Simulation summary

(101)-oriented α-cristobalite SiO₂ with 4.9 single surface silanol groups per square nanometer, etch step (*O)3SiBr + H2O(g) → (*O)3Si(OH) + HBr(g) (H2O replacing Br), 1.63 nm² cell
functional: r2SCAN+rVV10
remark: so low a frequency is only rough
lower bound on the transition state's imaginary frequency: 14 cm-1